DFT results

DD-RSH-CAM run on Bi₂In₄S₉ in P-3c1, No. 165, vacancy on the S sublattice (V_S), 12g site at (0.03, 0.38, 0.92) finished: transition level (+2/0) above Ev = 1.46 eV, transition level (+2/0) below Ec = 0.58 eV, transition level (0/-2) above Ev = 1.66 eV, transition level (0/-2) below Ec = 0.38 eV
DD-RSH-CAM run on germanium diselenide in Fdd2, No. 43, vacancy on the Se sublattice (V_Se) (remark: From another starting structure this defect rearranged the whole cell, so a lower form exists, its energies are upper limits, and its levels may be wrong) finished: double acceptor level (-1/-2) above Ev = 2.33 eV, double acceptor level (-1/-2) below Ec = 0.69 eV